DFT results

Task: estimate the MACE-MPA-0 (machine-learned potential) result for Nb6PtAl (Pm-3).
Answer: compression modulus 175 GPa

Q: What does SevenNet-l3i5 (machine-learned potential) give for PtPd2RuSi4 (Pm)?
A: The compression modulus is 171 GPa.

Task: estimate the DFT-PBEsol result for SnSi5 (P3m1).
Answer: compression modulus 79 GPa

Q: What does DFT-PBEsol give for AuCd3 (Pm-3m) (remark: doubtful)?
A: The compression modulus is 88 GPa.

Q: What does SevenNet-0 (machine-learned potential) give for Ba3BPO3 (P63/mmc)?
A: The compression modulus is 46 GPa.

Q: What does PET-OMat-S (machine-learned potential) give for In2GaPSb2 (Imm2)?
A: The compression modulus is 45 GPa.

Q: What does DFT-PBE give for ZrTiSi2 (Pmmm)?
A: The compression modulus is 121 GPa.

Q: What does DFT-PBEsol give for CoCuAl (I4mm)?
A: The compression modulus is 174 GPa.

Task: estimate the DFT-PBEsol result for rock-salt TaC (Fm-3m).
Answer: compression modulus 347 GPa
Experiment gives it a bulk modulus of 283 GPa (rock salt, single crystal, from measured single-crystal elastic constants).

Task: estimate the DFT-PBE result for PtCd2 (Fm-3m).
Answer: compression modulus 81 GPa

Q: What does GFN1-xTB (tight binding) give for Ti (Fm-3m)?
A: The compression modulus is 153 GPa.
In the lab, Ti (P63/mmc) shows a bulk modulus of 105.1 GPa (300 K).

Task: estimate the PET-OMat-S (machine-learned potential) result for CoGa2Te4 (P-42m).
Answer: compression modulus 31 GPa

Task: estimate the PET-OMat-S+D3(BJ) (machine-learned potential) result for Al12P6As3BiSb2 (P1).
Answer: compression modulus 71 GPa

Q: What does PET-OMAD-S (machine-learned potential) give for ZrTaSiGe (Pmm2)?
A: The compression modulus is 139 GPa.

Q: What does SevenNet-0 (machine-learned potential) give for CuPTe2 (P-4m2)?
A: The compression modulus is 39 GPa.

Q: What does SevenNet-0 (machine-learned potential) give for La2ScAlO6 (R-3)?
A: The compression modulus is 158 GPa.